Computed values

When triclinic Cr<sub>2</sub>NbO<sub>5</sub>F [P1, #1] is calculated with r²SCAN+rVV10, the crystallographic density D<sub>x</sub> is 5.22 g/cc and the atomisation energy per atom is 5.94 eV atom⁻¹.